Calculations on orthorhombic LaInGaAl2 in Cmcm with DFT-PBEsol yield a D_calc of 5.757 g/cm³, an average distance from each atom to its closest neighbor of 2.752 Å, an a of 6.251 Å, a length of lattice vector b of 11.29 Å, a c-axis lattice parameter of 6.172 Å and a Ga–neighbour distance averaged over the 5 closest atoms of 2.603 Å.